| Compound | System | Method | Remark | Result |
|---|---|---|---|---|
| amorphous Ga-Zn-O with Ga:Zn = 2:1 | Zn atom (bonded to 4 O; 2.52 Å from the defect) at interstitial H (charge -1; as a hydroxyl; nearest metals Ga at 2.5 Å, Zn at 2.5 Å, Zn at 2.5 Å, Zn at 2.6 Å and Ga at 2.7 Å) | DFT-r2SCAN | such values missed their lab check; a learned potential made the glass; metals trap two of the electrons; includes a lasting rearrangement of the glass | quadrupole coupling C_Q of ⁶⁷Zn 22.4 MHz; field-gradient asymmetry η 0.86 |
| amorphous Ga-Zn-O with Ga:Zn = 1:2 | Zn atom (neighbours O at 1.96, 1.97, 2.02 and 2.06 Å; nearest metal Zn at 2.86 Å; 3.05 Å from the defect) at interstitial H (charge +1; as a hydroxyl; nearest metals Zn at 2.3 Å, Zn at 2.4 Å, Ga at 2.6 Å, Zn at 2.7 Å and Zn at 3.1 Å) | DFT-r2SCAN | such values missed their lab check; a learned potential made the glass; includes a lasting rearrangement of the glass | quadrupole coupling C_Q of ⁶⁷Zn -15.8 MHz; field-gradient asymmetry η 0.64 |
| amorphous In-Zn-O with In:Zn = 1:1 | Zn atom (bonded to 4 O at 1.96 to 2.05 Å), quenched sample no. 6, free of defects | DFT-r2SCAN | such values missed their lab check; a learned potential made the glass | quadrupole coupling C_Q of ⁶⁷Zn 14.9 MHz; field-gradient asymmetry η 0.42 |
| amorphous In-Zn oxide (In:Zn = 2:1) | Zn atom (bonded to 5 O; 3.85 Å from the defect) at interstitial H (charge +1; as a hydroxyl; nearest metals Zn at 2.4 Å, In at 2.6 Å, In at 2.8 Å, In at 2.8 Å and In at 3.4 Å) | DFT-r2SCAN | such values missed their lab check; a learned potential made the glass; includes a lasting rearrangement of the glass | quadrupole coupling C_Q of ⁶⁷Zn -15.6 MHz; field-gradient asymmetry η 0.39 |
| amorphous In-Ga-Zn oxide (In:Ga:Zn = 5:1:3) | Zn atom (bonded to 4 O; 2.84 Å from the defect) at an O vacancy (charge +2; the missing O was bonded to 2 In and 2 Zn; nearest metals In at 2.3 Å, In at 2.5 Å, Zn at 2.5 Å, Zn at 2.7 Å and Zn at 2.8 Å) | HSE06 on r²SCAN geometries | such values missed their lab check; a learned potential made the glass; includes a lasting rearrangement of the glass | quadrupole coupling C_Q of ⁶⁷Zn 18.4 MHz |
| amorphous 2:1:3 indium-gallium-zinc oxide | Zn atom (bonded to 5 O at 2.03 to 2.19 Å), quenched sample no. 6, free of defects | HSE06 on r²SCAN geometries | such values missed their lab check; a learned potential made the glass | quadrupole coupling C_Q of ⁶⁷Zn 16.6 MHz |
| amorphous 1:3:6 indium-gallium-zinc oxide | Zn atom (bonded to 4 O; 3.76 Å from the defect) at an O vacancy (charge 0; the missing O was bonded to 1 Ga and 3 Zn; nearest metals Zn at 1.5 Å, Ga at 2.2 Å, Zn at 2.4 Å, Zn at 2.6 Å and Ga at 3.1 Å) | DFT-r2SCAN | such values missed their lab check; a learned potential made the glass; it may ionize in a larger cell | quadrupole coupling C_Q of ⁶⁷Zn 21.5 MHz; field-gradient asymmetry η 0.12 |
| amorphous Ga-Zn-O with Ga:Zn = 1:1 | Zn atom (bonded to 4 O; 3.02 Å from the defect) at an O vacancy (charge 0; the missing O was bonded to 3 Ga; nearest metals Ga at 1.6 Å, Ga at 1.7 Å, Ga at 2.4 Å, Zn at 3.0 Å and Zn at 3.4 Å) | DFT-r2SCAN | such values missed their lab check; a learned potential made the glass | quadrupole coupling C_Q of ⁶⁷Zn 19.8 MHz; field-gradient asymmetry η 0.32 |
| amorphous 3:1:1 indium-gallium-zinc oxide | Zn atom (bonded to 5 O; to 3 O without the defect; 2.44 Å from the defect) at interstitial H (charge -1; as a hydroxyl; nearest metals Zn at 2.4 Å, Zn at 2.7 Å, In at 2.7 Å, In at 2.9 Å and In at 2.9 Å) | LAK on r²SCAN geometries | such values missed their lab check; a learned potential made the glass; metals trap two of the electrons, and in HSE06 such forms are almost never as stable as charge +1; includes a lasting rearrangement of the glass | quadrupole coupling C_Q of ⁶⁷Zn -18.0 MHz |
| amorphous 1:3:2 indium-gallium-zinc oxide | Zn atom (neighbours O at 1.93, 1.94 and 2.05 Å; H at 1.62 Å; nearest metal Ga at 3.11 Å; 1.62 Å from the defect) at an O vacancy holding one H (charge -1; as H on metal; the missing O was bonded to 2 Ga and 1 Zn; nearest metals Ga at 1.5 Å, Ga at 1.7 Å, Zn at 2.3 Å, Ga at 3.2 Å and Ga at 3.3 Å) | LAK on r²SCAN geometries | such values missed their lab check; a learned potential made the glass; metals trap two of the electrons, and in HSE06 such forms are almost never as stable as charge +1 | quadrupole coupling C_Q of ⁶⁷Zn 23.8 MHz; field-gradient asymmetry η 0.43 |
| amorphous In-Zn-O with In:Zn = 1:3 | Zn atom (bonded to 4 O; 3.00 Å from the defect) at an O vacancy with one H 3.4 Å away (charge -1; as H on metal; the missing O was bonded to 3 In and 1 Zn; the metals nearest to the vacant site are In at 1.7 Å, Zn at 2.0 Å, Zn at 2.2 Å, Zn at 2.7 Å and Zn at 3.0 Å) | HSE06 on r²SCAN geometries | such values missed their lab check; a learned potential made the glass; it may ionize in a larger cell; metals trap two of the electrons, and in HSE06 such forms are almost never as stable as charge +1 | quadrupole coupling C_Q of ⁶⁷Zn -21.7 MHz |
| amorphous Ga-Zn-O with Ga:Zn = 1:5 | Zn atom (bonded to 5 O; 3.70 Å from the defect) at interstitial H (charge -1; as a hydroxyl; nearest metals Zn at 2.5 Å, Zn at 2.5 Å, Zn at 2.6 Å, Zn at 2.6 Å and Zn at 2.9 Å) | HSE06 on r²SCAN geometries | such values missed their lab check; a learned potential made the glass; it may ionize in a larger cell; metals trap two of the electrons, and in HSE06 such forms are almost never as stable as charge +1; includes a lasting rearrangement of the glass | quadrupole coupling C_Q of ⁶⁷Zn -37.0 MHz |
| amorphous 5:1:6 indium-gallium-zinc oxide | Zn atom (bonded to 4 O at 1.89 to 2.04 Å), quenched sample no. 7, free of defects | HSE06 on r²SCAN geometries | such values missed their lab check; a learned potential made the glass | quadrupole coupling C_Q of ⁶⁷Zn 21.2 MHz |
| amorphous 1:4:1 indium-gallium-zinc oxide | Zn atom (bonded to 4 O and 1 H; to 4 O without the defect; 1.78 Å from the defect) at an O vacancy holding one H (charge -1; as H on metal; the missing O was bonded to 3 Ga and 1 Zn; nearest metals Ga at 1.5 Å, Ga at 1.8 Å, Zn at 2.2 Å, Ga at 2.4 Å and Zn at 3.4 Å) | LAK on r²SCAN geometries | such values missed their lab check; a learned potential made the glass; it may ionize in a larger cell; metals trap two of the electrons, and in HSE06 such forms are almost never as stable as charge +1 | quadrupole coupling C_Q of ⁶⁷Zn -26.4 MHz |
| amorphous 10:1:1 indium-gallium-zinc oxide | Zn atom (bonded to 5 O; to 4 O without the defect; 2.48 Å from the defect) at interstitial H (charge +1; as a hydroxyl; nearest metals Zn at 2.5 Å, In at 2.8 Å, In at 2.9 Å, In at 2.9 Å and In at 3.0 Å) | HSE06 on r²SCAN geometries | such values missed their lab check; a learned potential made the glass | quadrupole coupling C_Q of ⁶⁷Zn 16.0 MHz |
| amorphous In-Ga-Zn oxide (In:Ga:Zn = 3:2:1) | Zn atom (bonded to 4 O and 1 H; to 5 O without the defect; 1.89 Å from the defect) at an O vacancy holding one H (charge +1; as H on metal; the missing O was bonded to 1 Ga and 3 Zn; nearest metals Ga at 1.8 Å, Zn at 2.1 Å, Zn at 2.4 Å, Zn at 2.5 Å and In at 3.2 Å) | LAK on r²SCAN geometries | such values missed their lab check; a learned potential made the glass | quadrupole coupling C_Q of ⁶⁷Zn 25.8 MHz |
| amorphous In-Zn-O with In:Zn = 1:5 | Zn atom (bonded to 4 O at 1.98 to 2.19 Å), quenched sample no. 3, free of defects | DFT-r2SCAN | such values missed their lab check; a learned potential made the glass | quadrupole coupling C_Q of ⁶⁷Zn -17.3 MHz; field-gradient asymmetry η 0.86 |
| a-InGaZnO4 model prepared by cooling at 3 K/ps | Zn atom (bonded to 5 O; 3.89 Å from the defect) at interstitial H (charge -1; as a hydroxyl; nearest metals Ga at 2.4 Å, Ga at 2.4 Å, Zn at 2.6 Å, Ga at 3.2 Å and Ga at 3.3 Å) | LAK on r²SCAN geometries | such values missed their lab check; a learned potential made the glass; it may ionize in a larger cell; metals trap two of the electrons, and in HSE06 such forms are almost never as stable as charge +1 | quadrupole coupling C_Q of ⁶⁷Zn 18.6 MHz |
| amorphous 1:1:2 indium-gallium-zinc oxide | Zn atom (bonded to 4 O; 2.86 Å from the defect) at an O vacancy holding two H (charge +2; as one H on metal and a hydroxyl; the missing O was bonded to 1 Ga and 2 Zn; nearest metals Ga at 1.9 Å, Zn at 2.0 Å, Zn at 2.5 Å, Ga at 3.3 Å and Zn at 3.4 Å) | DFT-r2SCAN | such values missed their lab check; a learned potential made the glass | quadrupole coupling C_Q of ⁶⁷Zn -20.7 MHz; field-gradient asymmetry η 0.77 |
| amorphous 1:2:1 indium-gallium-zinc oxide | Zn atom (bonded to 4 O; 3.41 Å from the defect) at an O vacancy holding one H (charge -1; as H on metal; the missing O was bonded to 2 Ga and 1 Zn; nearest metals Ga at 1.4 Å, Ga at 2.1 Å, Zn at 2.6 Å, Ga at 2.9 Å and Ga at 3.1 Å) | HSE06 on r²SCAN geometries | such values missed their lab check; a learned potential made the glass; it may ionize in a larger cell; metals trap two of the electrons, and in HSE06 such forms are almost never as stable as charge +1 | quadrupole coupling C_Q of ⁶⁷Zn -39.1 MHz |
| amorphous In-Zn oxide (In:Zn = 1:2) | Zn atom (bonded to 4 O; 3.03 Å from the defect) at interstitial H (charge -1; as a hydroxyl; nearest metals Zn at 2.4 Å, In at 2.5 Å, Zn at 2.6 Å, In at 2.7 Å and Zn at 2.7 Å) | LAK on r²SCAN geometries | such values missed their lab check; a learned potential made the glass; it may ionize in a larger cell; metals trap two of the electrons, and in HSE06 such forms are almost never as stable as charge +1 | quadrupole coupling C_Q of ⁶⁷Zn -7.9 MHz |